Simulation summary

La3Sc (Imm2), (100) surface, 7.2 Å film; AM05; density of states within about 0.2 eV of the Fermi level: 1.646 states/eV per atom
InSb, (110) slab, 4.7 Å thick layer; PET-OMat-S+D3(BJ) (machine-learned potential); surface energy: 0.47 J/m2
TaN, (11-20) film, about 9 Å thick, with V for the outermost Ta; GGA-PBE; density of states within about 0.2 eV of the Fermi level: 0.309 states/eV per atom; spin polarisation near the Fermi level: 2.47 %; largest spin moment on one atom: 1.258 μB
monoclinic Ge₄S₂SeTe (Pm), 2D sheet, 1-layer; GLLB-SC; hole mass (harmonic mean over directions): 0.381 m_e
hexagonal ordered Hf₀.₅Zr₀.₅ (P-6m2), neutral missing Zr atom, supercell of 36 atoms; GGA-PBEsol; density of states within about 0.4 eV of the Fermi level: 0.985 states/eV per atom
monoclinic MgCdZn₂Te₄ (Cm); PBE0@PBE; calculated band gap: 2.78 eV
Mo5As4 (I4/m), (110) surface, 6.8 Å film; r²SCAN; density of states within about 0.2 eV of the Fermi level: 0.773 states/eV per atom
rhombohedral ordered Hf₀.₅Zr₀.₅C (R-3m), (10-10) slab, 5.7 Å thick layer; GGA-PBE; work function: 4.01 eV
monoclinic SnGeSi₂O₈ (C2), neutral Ge antisite on the Si site, 24-site supercell, all Δμ = 0 relative to the elemental phases; GGA-PBE (remark: doubtful: it includes the strain energy of another functional's geometry); defect formation energy: 3.77 eV
trigonal MgCd₅Te₆ (P3m1); HSE06@PBE; calculated widest gap near the Fermi level: 1.562 eV; calculated gap between filled and empty levels: 1.562 eV
trigonal ordered Sn₀.₅Ge₀.₅S₂ (P-3m1), P-on-S substitution (next to 3 Ge), substitution level 1/16; PET-OMat-S (machine-learned potential) (remark: doubtful: it includes the strain energy of another functional's geometry); substitution energy: 1.64 eV
Ta3CN2 (Amm2), (010) surface, 9.2 Å film; PET-MAD-S 1.6 (machine-learned potential); surface energy: 3.10 J/m2
tetragonal Mg₂AsH (P4/mmm), Se-on-As substitution, substitution level 1/8; r²SCAN (remark: doubtful: it includes the strain energy of another functional's geometry); substitution energy: -0.68 eV
monoclinic ordered ZrS₀.₅Se₁.₅ (Cm), neutral missing Zr atom (next to 2 S and 4 Se), 36-site supercell, all Δμ = 0 relative to the elemental phases; rev-vdW-DF2 (remark: doubtful: the cell, or its vacuum, may be too small for this result); defect formation energy: 7.27 eV
monoclinic Al₂B₃N₂P₃ (Cm); DFT-LDA; volume: 11.6 Å³/atom
B2 RuSi, (110) slab, 6.2 Å thick layer; GGA-PBE; surface energy: 1.68 J/m2